Relaxed structures from a DFT study of a Ga dangling bond (backed by three As) near the interface of HfO2 on GaAs(110)

They can include metastable forms and reference structures, such as a clean host or a free molecule. Learned potentials proposed many of the starting structures, and made any amorphous part.

A reaction's end (As48Ga48H5Hf39O78, charge +1), relaxed in r2SCAN:
218
Lattice="11.3358 0 0 0 12.0234 0 -0.0142 0.5917 27.5038" pbc="T T T"
Ga 8.213 2.278 0.128
As 1.254 0.116 0.303
As 6.9 4.382 0.297
Ga 2.837 2.06 0.433
As 1.321 4.05 0.426
Ga 8.693 10.39 0.492
Ga 8.5 6.179 0.635
Ga 2.664 10.164 0.581
As 1.293 8.09 0.714
As 7.34 8.335 0.654
Ga 2.625 6.035 0.804
Ga 5.846 0.193 2.201
As 9.82 2.183 2.202
Ga 0.023 0.236 2.406
As 4.299 2.125 2.415
Ga 5.658 4.18 2.424
As 4.314 10.247 2.376
Ga 11.311 4.095 2.461
As 4.319 6.214 2.505
Ga 5.701 8.245 2.506
As 9.953 6.147 2.563
As 9.966 10.259 2.558
Ga 11.256 8.207 2.7
Ga 8.517 2.16 4.311
As 1.437 0.215 4.429
As 7.083 0.172 4.351
Ga 2.921 2.163 4.446
As 1.468 4.156 4.41
As 7.083 4.151 4.425
Ga 2.871 10.242 4.407
Ga 2.859 6.189 4.492
Ga 8.476 6.158 4.508
As 7.108 8.199 4.497
Ga 8.5 10.225 4.507
As 1.471 8.211 4.555
As 9.932 2.181 6.344
Ga 5.693 0.173 6.373
Ga 0.032 4.173 6.399
Ga 5.688 4.168 6.448
As 4.26 10.207 6.432
Ga 0.024 0.189 6.453
As 4.28 2.167 6.475
As 4.285 6.182 6.489
As 9.942 6.178 6.469
Ga 0.019 8.192 6.53
Ga 5.676 8.204 6.475
As 9.951 10.199 6.489
Ga 8.521 2.178 8.359
As 1.466 4.182 8.385
Ga 2.84 10.207 8.445
As 7.121 12.181 8.368
Ga 2.852 2.16 8.47
As 7.097 4.174 8.455
Ga 2.873 6.186 8.499
Ga 8.515 6.181 8.464
As 1.454 8.178 8.513
As 7.103 8.198 8.47
Ga 8.548 10.184 8.499
As 1.417 12.2 8.489
As 9.987 2.195 10.341
Ga 5.68 12.184 10.34
Ga 0.074 4.19 10.369
Ga 5.636 4.169 10.441
Ga 5.652 8.225 10.442
As 4.245 2.147 10.486
As 4.268 6.199 10.531
As 9.943 6.162 10.459
Ga 0.063 8.133 10.53
As 4.209 10.209 10.469
As 10.01 10.152 10.507
Ga 0.032 12.199 10.539
As 7.285 12.178 12.21
Ga 8.507 2.266 12.255
As 1.528 4.159 12.343
As 7.037 4.177 12.441
Ga 8.397 6.194 12.36
As 7.05 8.219 12.435
Ga 8.58 10.122 12.483
Ga 2.756 10.193 12.496
Ga 2.913 2.115 12.58
As 1.462 8.103 12.578
As 1.376 12.212 12.643
Ga 2.979 6.134 12.66
Ga 5.694 12.091 13.941
As 10.019 2.321 14.22
Ga -0.005 4.477 14.161
As 9.668 6.226 14.432
Ga 11.183 8.188 14.42
As 4.176 10.215 14.418
Ga 5.686 4.126 14.51
Ga 5.66 8.236 14.457
As 4.34 2.039 14.57
Ga 11.145 12.223 14.628
As 9.8 10.187 14.692
As 4.327 6.171 14.771
H 8.972 2.355 15.317
O 1.168 5.057 15.428
O 6.523 11.677 15.603
H 6.662 8.525 15.662
O 7.012 4.077 15.962
O 0.437 8.042 16.323
H 7.996 8.386 16.396
O 0.084 0.707 16.527
Hf 4.38 11.926 16.616
Hf 8.296 5.535 16.701
Hf 1.578 6.259 16.823
O 8.582 8.025 17.108
O 9.05 3.794 17.334
Hf 10.396 9.205 17.342
O 6.532 6.331 17.391
Hf 7.235 11.588 17.399
O 3.097 1.204 17.469
O 5.858 1.169 17.483
O 2.763 10.766 17.477
Hf 6.915 2.838 17.646
O 3.239 7.496 17.617
O 8.53 1.293 17.747
Hf 10.392 2.307 17.659
O 2.891 4.922 17.711
O 5.097 3.774 17.849
O 5.392 10.484 17.764
O 9.012 10.678 17.864
Hf 4.639 5.946 17.991
O 0.244 5.561 18.055
Hf 1.33 12.211 18.061
O 1.08 2.468 18.208
Hf 3.211 3.031 18.39
Hf 3.707 9.294 18.478
O 0.19 10.387 18.596
O 8.727 6.041 18.659
Hf 7.357 7.561 18.977
O 10.557 7.996 19.008
O 10.814 0.917 19.147
O 5.257 7.74 19.232
O 7.206 11.809 19.507
Hf 10.531 5.973 19.621
O 7.165 3.237 19.669
O 10.412 3.464 19.681
Hf 9.26 11.767 19.652
O 2.158 9.059 19.865
O 7.652 9.284 19.857
O 1.934 0.683 19.995
O 4.345 2.15 20.04
O 4.94 5.231 19.957
O 2.251 3.756 20.057
O 4.201 10.369 20.221
Hf 0.716 2.42 20.447
Hf 0.169 9.14 20.379
Hf 6.257 10.48 20.671
O 7.22 6.819 20.836
O 8.906 1.281 21.013
Hf 8.781 3.425 20.954
Hf 5.531 3.459 20.964
O 0.661 6.437 21.004
O 10.145 10.598 21.036
O 9.384 5.327 21.194
Hf 3.484 0.611 21.26
Hf 5.222 6.748 21.307
O 3.269 7.074 21.447
Hf 2.234 5.183 21.55
O 5.414 12.113 21.628
O 10.046 8.055 21.673
Hf 3.127 9.175 21.748
O 5.286 8.807 21.876
O 0.149 1.305 22.098
O 0.863 3.724 22.109
O 7.216 4.359 22.131
O 4.119 4.345 22.224
O 1.133 8.933 22.23
O 7.544 10.871 22.333
O 2.883 1.914 22.575
Hf 8.168 6.283 22.6
O 3.046 11.074 22.574
O 5.917 2.337 22.708
Hf 9.203 9.596 22.735
Hf 9.661 0.927 22.908
O 9.325 3.031 22.878
Hf 0.193 7.266 23.077
O 5.877 6.514 23.209
O 7.744 8.286 23.326
O 1.759 5.901 23.372
Hf 6.249 12.294 23.418
O 9.986 6.058 23.608
Hf 0.93 2.451 23.759
O 10.039 11.16 23.792
Hf 5.797 8.66 23.92
O 3.534 8.817 23.936
Hf 4.219 3.078 23.956
Hf 7.593 3.21 24.031
O 7.901 1.164 24.062
O 10.254 8.614 24.18
O 5.531 10.617 24.293
O 4.579 0.981 24.484
O 7.806 5.352 24.501
O 10.706 1.47 24.637
Hf 3.402 11.408 24.567
O 1.716 12.475 24.664
O 2.423 3.241 24.832
O 4.003 5.07 24.779
O 0.177 4.239 24.892
O 5.909 3.551 25.023
Hf 5.811 5.7 25.236
O 0.885 7.292 25.165
Hf 2.029 5.276 25.294
O 0.967 9.895 25.322
Hf 9.813 5.105 25.388
Hf 11.312 11.687 25.414
O 5.684 7.645 25.576
Hf 2.558 8.555 25.674
O 8.811 3.392 25.791
Hf 10.733 8.594 26.095
O 3.425 10.33 26.309
O 3.117 6.783 26.422
O 9.741 6.805 26.566
O 10.014 10.447 26.6
H 3.878 2.635 26.781
H 6.423 8.907 26.965
As 7.035 0.716 27.498

A reaction's end (As48Ga48H5Hf39O78, charge +1), relaxed in r2SCAN:
218
Lattice="11.3358 0 0 0 12.0234 0 -0.0142 0.5917 27.5038" pbc="T T T"
Ga 8.216 2.269 0.119
As 1.268 0.115 0.298
As 6.907 4.375 0.289
Ga 2.853 2.055 0.433
As 1.34 4.043 0.439
Ga 8.701 10.383 0.496
Ga 8.507 6.169 0.639
Ga 2.674 10.161 0.574
As 1.309 8.085 0.719
As 7.35 8.326 0.653
Ga 2.641 6.031 0.807
Ga 5.862 0.188 2.196
As 9.835 2.179 2.196
Ga 0.041 0.235 2.402
As 4.318 2.121 2.413
Ga 5.676 4.176 2.42
As 4.328 10.244 2.369
Ga 11.324 4.09 2.464
As 4.339 6.21 2.504
Ga 5.716 8.243 2.506
As 9.968 6.143 2.563
As 9.984 10.257 2.555
Ga 11.271 8.203 2.702
As 7.105 0.171 4.341
Ga 8.538 2.159 4.305
As 1.459 0.215 4.425
Ga 2.943 2.163 4.441
As 1.489 4.155 4.409
As 7.106 4.15 4.42
Ga 2.892 10.241 4.403
Ga 2.881 6.187 4.49
Ga 8.496 6.158 4.509
As 7.129 8.199 4.496
Ga 8.522 10.223 4.501
As 1.494 8.209 4.553
As 9.959 2.183 6.336
Ga 0.049 0.191 6.448
Ga 5.717 0.175 6.359
Ga 0.058 4.176 6.398
Ga 5.717 4.171 6.445
As 4.285 10.208 6.428
As 4.307 2.17 6.468
As 4.312 6.182 6.485
As 9.968 6.18 6.466
Ga 0.047 8.191 6.529
Ga 5.703 8.204 6.477
As 9.98 10.199 6.477
As 7.157 12.185 8.344
Ga 8.555 2.184 8.352
As 1.492 4.189 8.385
As 7.134 4.181 8.45
Ga 2.865 10.21 8.44
Ga 2.875 2.167 8.457
Ga 2.905 6.188 8.496
Ga 8.556 6.188 8.468
As 1.486 8.178 8.511
As 7.134 8.2 8.472
Ga 8.579 10.185 8.481
As 1.445 12.204 8.485
As 10.021 2.203 10.337
Ga 5.703 12.188 10.298
Ga 0.112 4.195 10.377
Ga 5.669 4.177 10.429
Ga 5.688 8.227 10.45
As 4.281 2.154 10.463
As 4.299 6.204 10.528
As 9.984 6.175 10.468
Ga 0.119 8.142 10.544
As 4.246 10.213 10.457
As 10.057 10.155 10.478
Ga 0.069 12.209 10.541
As 7.324 12.172 12.143
Ga 8.533 2.271 12.244
As 1.576 4.159 12.348
As 7.061 4.182 12.432
Ga 8.424 6.202 12.361
Ga 8.63 10.105 12.436
As 7.067 8.226 12.455
Ga 2.837 10.238 12.506
Ga 2.964 2.107 12.556
As 1.534 8.133 12.597
Ga 3.015 6.142 12.659
As 1.414 12.225 12.651
Ga 5.817 12.125 13.948
As 10.04 2.331 14.209
Ga 0.029 4.483 14.158
As 9.695 6.215 14.42
Ga 11.226 8.141 14.419
As 4.283 10.261 14.44
Ga 5.724 4.168 14.511
Ga 5.715 8.213 14.522
As 4.414 2.025 14.556
As 9.895 10.164 14.628
Ga 11.158 12.241 14.635
As 4.338 6.176 14.774
H 7.861 11.095 14.991
H 9.012 2.364 15.324
O 1.199 5.082 15.425
O 7.177 11.677 15.393
H 6.665 8.485 15.733
O 7.03 4.133 15.946
O 0.388 8.024 16.337
O 0.031 0.733 16.545
Hf 4.195 11.983 16.589
Hf 8.325 5.632 16.747
Hf 1.517 6.263 16.859
O 5.865 1.152 17.17
O 8.644 7.9 17.216
O 9.006 3.814 17.336
Hf 10.212 9.081 17.33
O 6.519 6.301 17.416
O 2.991 1.234 17.473
O 2.667 10.775 17.483
Hf 7.162 11.601 17.465
Hf 6.907 2.874 17.581
O 3.201 7.504 17.613
O 5.329 10.572 17.603
Hf 10.342 2.344 17.689
O 2.855 4.944 17.749
O 8.481 1.323 17.794
O 5.06 3.747 17.818
O 8.936 10.684 17.798
O 0.157 5.512 18.03
Hf 4.619 5.958 17.986
Hf 1.218 12.197 18.102
O 1.027 2.489 18.239
Hf 3.16 3.052 18.404
Hf 3.665 9.298 18.461
O 0.02 10.435 18.683
O 8.685 5.964 18.757
Hf 7.382 7.574 18.933
O 10.615 7.947 19.054
O 10.778 0.938 19.173
O 5.245 7.763 19.198
O 7.175 11.793 19.507
O 7.123 3.221 19.639
Hf 9.276 11.714 19.619
O 10.383 3.469 19.695
Hf 10.517 5.944 19.654
O 2.13 9.093 19.845
O 7.662 9.305 19.845
O 4.929 5.229 19.944
O 1.906 0.686 20.004
O 4.33 2.136 20.013
O 2.232 3.753 20.081
O 4.231 10.344 20.173
Hf 0.131 9.164 20.384
Hf 0.689 2.423 20.468
Hf 6.264 10.447 20.723
O 7.216 6.855 20.838
Hf 8.736 3.402 20.934
O 8.883 1.25 20.99
Hf 5.512 3.452 20.953
O 0.647 6.396 21.04
O 10.096 10.609 21.093
O 9.374 5.297 21.231
Hf 3.471 0.614 21.252
Hf 5.228 6.753 21.284
O 3.264 7.072 21.424
Hf 2.229 5.177 21.574
O 5.398 12.096 21.628
O 10.028 8.052 21.693
Hf 3.11 9.163 21.729
O 5.275 8.809 21.878
O 0.133 1.29 22.106
O 0.85 3.713 22.13
O 7.184 4.352 22.11
O 4.108 4.33 22.224
O 1.128 8.92 22.225
O 7.52 10.854 22.371
O 3.037 11.062 22.548
O 2.874 1.906 22.568
Hf 8.156 6.274 22.589
O 5.899 2.323 22.7
Hf 9.188 9.581 22.77
Hf 9.638 0.899 22.884
O 9.294 2.999 22.853
Hf 0.186 7.258 23.083
O 5.85 6.51 23.199
O 1.76 5.901 23.39
O 7.726 8.274 23.351
Hf 6.226 12.289 23.425
O 9.974 6.06 23.62
Hf 0.908 2.436 23.77
O 10.018 11.151 23.815
Hf 5.779 8.648 23.926
O 3.515 8.812 23.926
Hf 4.205 3.064 23.954
Hf 7.583 3.195 24.023
O 7.884 1.149 24.06
O 10.253 8.605 24.2
O 5.503 10.607 24.293
O 4.552 0.966 24.483
O 7.79 5.337 24.487
O 10.681 1.459 24.634
Hf 3.379 11.387 24.552
O 1.697 12.466 24.649
O 2.408 3.227 24.835
O 3.991 5.052 24.782
O 0.162 4.234 24.908
O 5.898 3.535 25.017
Hf 5.8 5.687 25.224
O 0.881 7.285 25.177
Hf 2.021 5.261 25.306
O 0.965 9.891 25.325
Hf 9.795 5.102 25.387
Hf 11.296 11.682 25.412
O 5.665 7.63 25.578
Hf 2.554 8.542 25.673
O 8.799 3.381 25.779
Hf 10.738 8.585 26.11
O 3.422 10.321 26.302
O 3.117 6.771 26.423
O 9.742 6.796 26.574
O 10.019 10.439 26.613
H 3.89 2.636 26.778
H 6.432 8.897 26.964
As 7.044 0.706 27.495

A reaction's end (As48Ga48H5Hf39O78, charge +1), relaxed in r2SCAN:
218
Lattice="11.3358 0 0 0 12.0234 0 -0.0142 0.5917 27.5038" pbc="T T T"
Ga 8.21 2.272 0.125
As 1.251 0.114 0.304
As 6.896 4.377 0.292
Ga 2.832 2.058 0.434
As 1.316 4.048 0.426
Ga 8.689 10.385 0.493
Ga 8.494 6.174 0.635
Ga 2.662 10.162 0.577
As 1.297 8.086 0.717
As 7.334 8.33 0.655
Ga 2.626 6.031 0.802
Ga 5.842 0.193 2.2
As 9.816 2.182 2.2
Ga 0.018 0.235 2.405
As 4.295 2.125 2.417
Ga 5.655 4.179 2.422
As 4.31 10.247 2.374
Ga 11.305 4.095 2.46
As 4.318 6.212 2.504
Ga 5.697 8.245 2.507
As 9.947 6.147 2.564
As 9.961 10.258 2.559
Ga 11.251 8.206 2.698
Ga 8.512 2.162 4.308
As 1.432 0.217 4.429
As 7.078 0.174 4.351
Ga 2.916 2.166 4.446
As 1.463 4.158 4.409
As 7.078 4.153 4.426
Ga 2.865 10.244 4.404
Ga 2.854 6.191 4.488
Ga 8.47 6.16 4.509
As 7.103 8.201 4.5
Ga 8.495 10.227 4.508
As 1.466 8.212 4.553
As 9.928 2.185 6.34
Ga 5.686 0.177 6.371
Ga 0.027 4.178 6.397
Ga 5.68 4.173 6.449
As 4.253 10.212 6.43
Ga 0.019 0.193 6.453
As 4.272 2.171 6.477
As 4.278 6.187 6.487
As 9.937 6.183 6.469
Ga 0.014 8.196 6.528
Ga 5.67 8.209 6.479
As 9.946 10.203 6.49
Ga 8.512 2.184 8.351
As 1.457 4.189 8.387
Ga 2.834 10.214 8.443
As 7.115 12.187 8.364
As 1.411 0.182 8.491
Ga 2.844 2.168 8.473
As 7.091 4.182 8.455
Ga 2.865 6.193 8.495
Ga 8.508 6.188 8.463
As 1.446 8.185 8.513
As 7.097 8.205 8.476
Ga 8.543 10.192 8.499
As 9.971 2.201 10.333
Ga 5.679 12.193 10.338
Ga 0.056 4.195 10.364
Ga 5.634 4.177 10.445
As 4.246 2.156 10.486
As 4.266 6.207 10.522
As 9.932 6.175 10.459
Ga 0.051 8.148 10.527
Ga 5.651 8.235 10.453
As 4.208 10.219 10.463
As 9.993 10.163 10.514
Ga 0.022 12.211 10.54
As 7.273 12.187 12.216
Ga 8.503 2.272 12.253
As 1.518 4.157 12.329
Ga 8.396 6.203 12.369
As 7.037 4.19 12.451
As 7.04 8.228 12.461
Ga 8.574 10.136 12.505
Ga 2.742 10.215 12.474
Ga 2.923 2.133 12.583
Ga 2.946 6.134 12.621
As 1.461 8.122 12.564
As 1.374 12.236 12.638
Ga 5.676 12.113 13.943
As 10.022 2.326 14.206
Ga 0.009 4.473 14.162
As 9.713 6.244 14.41
Ga 5.546 8.227 14.409
Ga 11.199 8.216 14.416
As 4.138 10.245 14.412
Ga 5.699 4.17 14.528
As 4.344 2.072 14.588
Ga 11.145 12.223 14.624
As 4.246 6.156 14.747
As 9.8 10.197 14.688
H 8.967 2.37 15.291
O 1.17 5.028 15.457
O 6.484 11.683 15.607
H 6.474 8.376 15.723
O 7.037 4.211 16.004
O 0.41 8.033 16.327
O 0.097 0.716 16.519
H 6.396 7.309 16.488
Hf 4.375 11.937 16.625
Hf 8.419 5.609 16.71
Hf 1.529 6.265 16.834
O 6.484 6.55 17.188
O 8.656 7.923 17.217
O 9.145 3.844 17.267
Hf 10.243 9.097 17.327
Hf 7.247 11.655 17.39
O 3.085 1.19 17.49
O 5.848 1.23 17.471
O 2.738 10.753 17.482
Hf 10.418 2.323 17.632
Hf 6.932 2.883 17.622
O 3.235 7.495 17.645
O 8.514 1.355 17.66
O 5.085 3.837 17.815
O 2.852 4.955 17.781
O 5.383 10.524 17.78
O 8.986 10.692 17.822
O 0.147 5.568 18.015
Hf 4.59 5.943 18.012
Hf 1.299 12.181 18.073
O 1.087 2.476 18.211
Hf 3.211 3.02 18.395
Hf 3.71 9.312 18.488
O 8.607 5.938 18.733
O 0.079 10.407 18.673
Hf 7.44 7.649 18.973
O 10.8 0.93 19.129
O 10.562 7.953 19.069
O 5.326 7.772 19.201
O 7.246 11.812 19.494
O 7.158 3.229 19.645
Hf 10.501 5.952 19.644
Hf 9.321 11.691 19.639
O 10.411 3.471 19.68
O 4.98 5.253 19.946
O 2.155 9.079 19.864
O 7.753 9.324 19.919
O 1.926 0.679 19.995
O 4.351 2.156 20.025
O 2.258 3.741 20.065
O 4.211 10.372 20.223
Hf 0.711 2.418 20.45
Hf 0.164 9.141 20.38
Hf 6.278 10.506 20.668
O 7.259 6.874 20.849
Hf 8.775 3.398 20.939
O 8.929 1.254 20.985
Hf 5.536 3.461 20.975
O 0.656 6.397 21
O 10.157 10.6 21.102
Hf 3.486 0.604 21.25
O 9.392 5.298 21.227
Hf 5.266 6.786 21.286
O 3.294 7.069 21.415
Hf 2.241 5.179 21.551
O 5.423 12.118 21.62
O 10.038 8.037 21.703
Hf 3.128 9.168 21.749
O 5.298 8.825 21.874
O 0.155 1.293 22.098
O 0.871 3.713 22.113
O 7.212 4.355 22.114
O 4.117 4.321 22.215
O 1.143 8.911 22.234
O 7.539 10.876 22.348
O 2.892 1.898 22.572
Hf 8.179 6.28 22.601
O 3.053 11.07 22.57
O 5.925 2.329 22.704
Hf 9.197 9.583 22.757
Hf 9.659 0.901 22.887
O 9.315 3.002 22.86
Hf 0.193 7.258 23.084
O 5.876 6.512 23.195
O 1.771 5.901 23.371
O 7.741 8.282 23.358
Hf 6.252 12.289 23.422
O 9.99 6.05 23.625
Hf 0.928 2.438 23.759
O 10.025 11.15 23.815
Hf 5.795 8.658 23.925
O 3.533 8.808 23.931
Hf 4.219 3.067 23.953
Hf 7.6 3.2 24.028
O 7.903 1.153 24.063
O 10.261 8.606 24.194
O 5.526 10.614 24.298
O 4.579 0.977 24.487
O 7.807 5.34 24.498
O 10.702 1.46 24.628
Hf 3.4 11.406 24.565
O 1.712 12.469 24.663
O 2.423 3.232 24.83
O 4.005 5.06 24.773
O 0.179 4.232 24.895
O 5.912 3.54 25.016
Hf 5.813 5.691 25.225
O 0.887 7.283 25.17
Hf 2.032 5.268 25.293
O 0.966 9.89 25.328
Hf 9.815 5.098 25.398
Hf 11.305 11.682 25.415
O 5.677 7.633 25.574
Hf 2.558 8.548 25.672
O 8.812 3.381 25.79
Hf 10.736 8.588 26.106
O 3.423 10.325 26.307
O 3.117 6.775 26.422
O 9.74 6.8 26.574
O 10.015 10.439 26.611
H 3.875 2.634 26.785
H 6.415 8.902 26.967
As 7.031 0.712 27.499

A reaction's end (As48Ga48H5Hf39O78, charge +1), relaxed in r2SCAN:
218
Lattice="11.3358 0 0 0 12.0234 0 -0.0142 0.5917 27.5038" pbc="T T T"
Ga 8.207 2.269 0.119
As 1.25 0.111 0.305
As 6.896 4.372 0.292
Ga 2.831 2.052 0.435
As 1.317 4.041 0.433
Ga 8.689 10.38 0.488
Ga 8.495 6.168 0.632
Ga 2.657 10.157 0.578
As 1.293 8.082 0.722
As 7.335 8.325 0.651
Ga 2.622 6.028 0.803
Ga 5.842 0.189 2.196
As 9.814 2.178 2.198
Ga 0.016 0.233 2.402
As 4.296 2.121 2.415
Ga 5.655 4.175 2.415
As 4.309 10.244 2.371
Ga 11.303 4.09 2.458
As 4.318 6.209 2.501
Ga 5.695 8.242 2.497
As 9.947 6.143 2.562
As 9.96 10.255 2.556
Ga 11.249 8.203 2.697
As 7.078 0.172 4.348
Ga 8.511 2.159 4.302
As 1.432 0.214 4.424
Ga 2.915 2.163 4.439
As 7.079 4.149 4.42
As 1.463 4.155 4.406
Ga 2.865 10.242 4.396
Ga 2.852 6.189 4.479
Ga 8.47 6.156 4.501
As 7.104 8.198 4.489
Ga 8.495 10.225 4.501
As 1.466 8.21 4.55
As 9.928 2.183 6.336
Ga 0.019 0.192 6.444
Ga 5.686 0.176 6.364
Ga 0.026 4.175 6.39
Ga 5.68 4.17 6.437
As 4.254 10.21 6.421
As 4.273 2.169 6.47
As 4.279 6.184 6.476
As 9.938 6.181 6.461
Ga 0.014 8.195 6.521
Ga 5.668 8.207 6.458
As 9.947 10.203 6.483
Ga 8.515 2.183 8.346
As 1.459 4.187 8.378
As 7.091 4.179 8.442
As 7.105 8.205 8.449
Ga 2.833 10.213 8.428
As 7.115 12.188 8.36
As 1.411 0.181 8.483
Ga 2.845 2.166 8.461
Ga 2.862 6.193 8.476
Ga 8.51 6.183 8.45
As 1.445 8.185 8.506
Ga 8.544 10.196 8.489
As 9.977 2.201 10.328
Ga 5.68 12.197 10.333
Ga 0.064 4.195 10.355
Ga 5.634 4.173 10.425
As 9.936 6.171 10.445
Ga 5.643 8.235 10.404
As 4.241 2.156 10.477
As 4.265 6.206 10.503
Ga 0.05 8.145 10.519
As 4.205 10.222 10.451
As 9.996 10.164 10.503
Ga 0.026 12.211 10.531
As 7.275 12.201 12.212
Ga 8.519 2.28 12.254
As 1.511 4.156 12.333
As 7.036 4.183 12.425
Ga 8.416 6.177 12.362
As 7.093 8.235 12.39
Ga 2.713 10.214 12.445
Ga 8.603 10.176 12.507
Ga 2.919 2.128 12.573
Ga 2.937 6.135 12.594
As 1.443 8.117 12.565
As 1.361 12.24 12.641
Ga 5.686 12.127 13.947
Ga 5.37 8.179 14.083
As 10.026 2.351 14.215
Ga 0 4.511 14.168
As 9.671 6.249 14.425
Ga 11.18 8.204 14.429
As 4.131 10.254 14.387
Ga 5.727 4.132 14.511
As 4.329 2.065 14.578
Ga 11.131 12.242 14.645
As 4.266 6.131 14.741
As 9.802 10.204 14.688
H 8.97 2.406 15.298
O 1.191 5.103 15.414
O 6.471 11.664 15.61
H 6.514 9.155 15.726
H 7.015 8.603 15.855
O 7.022 4.144 15.958
O 0.401 8.037 16.325
O 0.086 0.729 16.523
Hf 4.375 11.94 16.648
Hf 8.328 5.631 16.751
Hf 1.551 6.273 16.854
O 8.65 7.912 17.208
O 9.054 3.832 17.323
O 6.518 6.367 17.387
Hf 10.245 9.081 17.352
Hf 7.252 11.653 17.401
O 3.087 1.202 17.49
O 5.848 1.214 17.474
O 2.736 10.762 17.484
Hf 6.925 2.888 17.63
O 3.24 7.502 17.628
O 8.52 1.334 17.673
Hf 10.393 2.351 17.664
O 2.891 4.94 17.715
O 5.094 3.809 17.848
O 5.376 10.514 17.778
O 8.984 10.677 17.819
O 0.2 5.53 18.035
Hf 4.645 5.959 18.033
Hf 1.295 12.199 18.073
O 1.081 2.478 18.21
Hf 3.209 3.039 18.395
Hf 3.7 9.304 18.495
O 0.069 10.423 18.688
O 8.695 5.967 18.755
Hf 7.413 7.59 18.955
O 10.802 0.941 19.136
O 10.618 7.943 19.059
O 5.28 7.774 19.24
O 7.25 11.804 19.494
Hf 9.328 11.695 19.632
O 7.158 3.23 19.663
O 10.416 3.47 19.683
Hf 10.537 5.935 19.653
O 2.152 9.074 19.871
O 7.71 9.298 19.888
O 1.927 0.683 19.997
O 4.343 2.156 20.04
O 4.938 5.244 19.98
O 2.251 3.763 20.059
O 4.205 10.374 20.228
Hf 0.164 9.148 20.391
Hf 0.721 2.419 20.455
Hf 6.279 10.487 20.664
O 7.246 6.84 20.845
Hf 8.775 3.399 20.947
O 8.931 1.253 20.984
Hf 5.531 3.458 20.98
O 0.668 6.401 21.033
O 10.142 10.602 21.104
O 9.405 5.292 21.236
Hf 3.491 0.599 21.251
Hf 5.256 6.792 21.294
O 3.286 7.072 21.449
Hf 2.256 5.176 21.568
O 5.427 12.114 21.618
O 10.042 8.041 21.697
Hf 3.126 9.17 21.757
O 5.295 8.828 21.887
O 0.158 1.289 22.098
O 0.88 3.708 22.119
O 7.218 4.346 22.127
O 4.112 4.304 22.241
O 1.141 8.921 22.245
O 7.535 10.859 22.347
O 2.89 1.886 22.581
Hf 8.178 6.269 22.599
O 3.055 11.069 22.578
O 5.926 2.323 22.713
Hf 9.195 9.578 22.759
Hf 9.662 0.896 22.884
O 9.319 2.995 22.866
Hf 0.197 7.254 23.084
O 5.873 6.507 23.202
O 1.773 5.896 23.388
O 7.742 8.271 23.356
Hf 6.253 12.28 23.418
O 9.991 6.051 23.628
Hf 0.932 2.429 23.762
O 10.027 11.145 23.815
Hf 5.8 8.655 23.931
O 3.533 8.814 23.942
Hf 4.22 3.054 23.967
Hf 7.598 3.19 24.028
O 7.905 1.142 24.06
O 10.257 8.602 24.196
O 5.532 10.609 24.309
O 4.583 0.968 24.494
O 7.809 5.332 24.498
O 10.704 1.453 24.628
Hf 3.405 11.398 24.571
O 1.714 12.459 24.672
O 2.422 3.223 24.841
O 4.004 5.05 24.791
O 0.178 4.225 24.901
O 5.915 3.535 25.025
Hf 5.814 5.687 25.222
O 0.884 7.28 25.178
Hf 2.031 5.259 25.3
O 0.963 9.883 25.334
Hf 9.814 5.092 25.395
Hf 11.303 11.676 25.413
O 5.677 7.627 25.58
Hf 2.555 8.543 25.674
O 8.813 3.374 25.794
Hf 10.734 8.581 26.105
O 3.421 10.319 26.317
O 3.114 6.772 26.429
O 9.739 6.792 26.577
O 10.012 10.436 26.613
H 3.878 2.627 26.79
H 6.417 8.894 26.962
As 7.03 0.707 27.498
